Au3Cu (Cmmm)
functional: HISS
computed band gap: 0.00 eV
observed: Au3Cu (ordered L1_2, Pm-3m): band gap = 0 eV (metallic, no gap)